Computed values

## O2 S1 [Aea2], under an applied pressure of 0.5 GPa
DD-r²SCANH results
calculated band gap: 6.91 eV

## Au3 Ni5 [I-4m2], spin-unpolarized
vdW-DF-C09 results
density of states within about 0.4 eV of the Fermi level: 2.000 states/eV per atom

## Be3 Hg1 S4 [P-43m]
PBEsol results
volume: 16.8 Å³/atom

## Fe2 Se3 [R-3c]
LDA results
density of states within about 0.2 eV of the Fermi level: 0.716 states/eV per atom

## C3 N3 Nb5 Ta1 [P3m1]
PBEsol results
volume: 11.0 Å³/atom

## Ir4 Ti3 [I4/mmm]
PBEsol results
volume: 14.7 Å³/atom

## Mg3TeSe2 [Immm], +2% biaxial strain in the (010) plane
RS-DDH results
calculated band gap: 1.54 eV

## Ag5 Sc1 [C2/m], biaxially strained by +1% in the (010) plane
PET-MAD-S 1.6 (machine-learned potential) results
volume: 18.0 Å³/atom